Simulation summary

B2 TiRu by DFT-PBEsol => density 8.725 g/cm³, mean distance to the nearest neighbour 2.641 Å, lattice constant a 3.049 Å, mean distance from the Ti site to its 8 nearest neighbours 2.641 Å; vs experiment: a = 3.07 Å (B2)
cubic Rb3Bi (#225), -1.6% uniaxial strain along [110] by DFT-r2SCAN => density 4.262 g/cm³, mean distance to the nearest neighbour 3.878 Å, shortest distance from Rb to its first shell of neighbours 3.877 Å, longest distance from Rb to its first shell of neighbours 3.905 Å, mean transverse strain 0.496 %; vs experiment: unstrained Rb3Bi (cubic, Fm-3m): density 4.27 g/cm³ (X-ray density)
Al1 Ga1 In1 Sb3 (#8) by DFT-PBE => density 4.963 g/cm³, mean distance to the nearest neighbour 2.722 Å, lattice constant a 16.66 Å, lattice constant b 4.485 Å, lattice constant c 10.74 Å, β of the conventional cell 105.9 °
SrAl2HfO6 (I-42m) by DFT-r2SCAN => density 6.855 g/cm³, mean distance to the nearest neighbour 1.975 Å, lattice constant a 5.195 Å, lattice constant c 7.468 Å, mean distance from the Hf site to its 4 nearest neighbours 2.100 Å
ZrTiGe2 (Cmmm) by DFT-PBE => density 6.630 g/cm³, mean distance to the nearest neighbour 2.670 Å, lattice constant a 3.857 Å, lattice constant b 4.869 Å, lattice constant c 7.585 Å, mean distance from the Zr site to its 12 nearest neighbours 3.010 Å
Hf1 O8 Sn1 Zr2 (#38) by DFT-PBE => density 7.238 g/cm³, mean distance to the nearest neighbour 2.057 Å, lattice constant a 3.589 Å, lattice constant b 7.273 Å, lattice constant c 10.68 Å, mean distance from the Sn site to its 4 nearest neighbours 2.069 Å
Te (Cmmm) by DFT-PBEsol => density 6.797 g/cm³, mean distance to the nearest neighbour 3.138 Å, lattice constant a 4.321 Å, lattice constant b 4.598 Å, lattice constant c 3.138 Å, shortest distance from Te to another atom 3.138 Å; vs experiment: Te (hcp): density 6240 kg/m³
Co1 Ir1 Si4 (#166) by DFT-PBEsol => density 7.268 g/cm³, mean distance to the nearest neighbour 2.312 Å, lattice constant a 3.845 Å, lattice constant c 19.46 Å, mean distance from the Ir site to its 8 nearest neighbours 2.449 Å
As1 B1 In2 P2 (#44) by DFT-PBEsol => density 5.028 g/cm³, mean distance to the nearest neighbour 2.188 Å, lattice constant a 3.835 Å, lattice constant b 11.53 Å, lattice constant c 5.638 Å, mean distance from the B site to its 4 nearest neighbours 2.092 Å
Mg1 Ni1 Se2 (#8) by DFT-PBE => density 4.443 g/cm³, mean distance to the nearest neighbour 2.405 Å, lattice constant a 15.40 Å, lattice constant b 4.071 Å, lattice constant c 8.937 Å, β of the conventional cell 105.3 °
Rb2ZnCuCl6 (P-3m1) by DFT-r2SCAN => density 3.373 g/cm³, mean distance to the nearest neighbour 2.650 Å, lattice constant a 6.987 Å, lattice constant c 5.968 Å, mean distance from the Cu site to its 6 nearest neighbours 2.437 Å
Mn1 Ta1 (#65) by DFT-PBE => density 13.30 g/cm³, mean distance to the nearest neighbour 2.569 Å, lattice constant a 3.188 Å, lattice constant b 4.587 Å, lattice constant c 4.029 Å, mean distance from the Ta site to its 14 nearest neighbours 2.859 Å
YGa3B3 (R3m) by DFT-PBEsol => density 4.671 g/cm³, mean distance to the nearest neighbour 1.957 Å, lattice constant a 7.612 Å, lattice constant c 7.023 Å, mean distance from the Y site to its 3 nearest neighbours 2.598 Å
romarchite (SnO), started as Cmce by PBE+D3(BJ) => density 6.382 g/cm³, mean distance to the nearest neighbour 2.241 Å, lattice constant a 3.838 Å, lattice constant c 4.760 Å, shortest distance from Sn to another atom 2.241 Å; vs experiment: density 6.45 g/cm³ (tP4), a = 3.8, c = 4.84 Å (tetragonal)
Ga1 O3 Sc1 (#156) by DFT-PBEsol => density 4.917 g/cm³, mean distance to the nearest neighbour 2.008 Å, lattice constant a 3.126 Å, lattice constant c 6.493 Å, mean distance from the Ga site to its 6 nearest neighbours 2.097 Å
B1 V1 (#225), -1.5% uniaxial strain along [110] by DFT (LDA) => density 5.531 g/cm³, mean distance to the nearest neighbour 2.097 Å, shortest distance from B to its first shell of neighbours 2.097 Å, longest distance from B to its first shell of neighbours 2.108 Å, mean transverse strain 0.426 %; vs experiment: unstrained B1 V1 (Cmcm): density 5.62 g/cm³ (X-ray density)
Cd1 Ge2 Mg3 N8 Si2 (#1) by DFT-r2SCAN => density 4.498 g/cm³, mean distance to the nearest neighbour 1.861 Å, lattice constant a 5.147 Å, lattice constant b 5.428 Å, lattice constant c 6.592 Å, mean distance from the Cd site to its 4 nearest neighbours 2.227 Å
Cd1 Te1 (#186) by DFT-PBEsol => density 5.810 g/cm³, mean distance to the nearest neighbour 2.813 Å, lattice constant a 4.594 Å, lattice constant c 30.02 Å, mean distance from the Te site to its 4 nearest neighbours 2.814 Å; vs experiment: Cd1 Te1 (F-43m): density 5.86 g/cm³ (300 K)
KBiO2 (R-3m) by DFT-PBE => density 6.455 g/cm³, mean distance to the nearest neighbour 2.546 Å, lattice constant a 3.627 Å, lattice constant c 18.98 Å, mean distance from the O site to its 6 nearest neighbours 2.635 Å
Co1 O6 P2 (#15) by DFT-PBE => density 3.389 g/cm³, mean distance to the nearest neighbour 1.589 Å, lattice constant a 9.891 Å, lattice constant b 8.992 Å, lattice constant c 5.048 Å, β of the conventional cell 108.8 °
Hf1 Si2 Ta1 (#65) by DFT-PBE => density 10.33 g/cm³, mean distance to the nearest neighbour 2.638 Å, lattice constant a 3.715 Å, lattice constant b 4.730 Å, lattice constant c 7.601 Å, mean distance from the Ta site to its 12 nearest neighbours 2.876 Å
B3 N4 Sc1 (#25) by rev-vdW-DF2 => density 2.608 g/cm³, mean distance to the nearest neighbour 1.523 Å, lattice constant a 2.663 Å, lattice constant b 6.243 Å, lattice constant c 5.110 Å, mean distance from the Sc site to its 3 nearest neighbours 1.850 Å
Co1 Pt1 Ru2 Si8 (#166) by DFT-PBE => density 6.341 g/cm³, mean distance to the nearest neighbour 2.391 Å, lattice constant a 3.900 Å, lattice constant c 40.59 Å, mean distance from the Pt site to its 8 nearest neighbours 2.519 Å
Br1 Cl5 Cs2 Ge2 (#65) by DFT-PBEsol => density 3.807 g/cm³, mean distance to the nearest neighbour 2.832 Å, lattice constant a 10.43 Å, lattice constant b 10.69 Å, lattice constant c 5.229 Å, mean distance from the Ge site to its 6 nearest neighbours 2.632 Å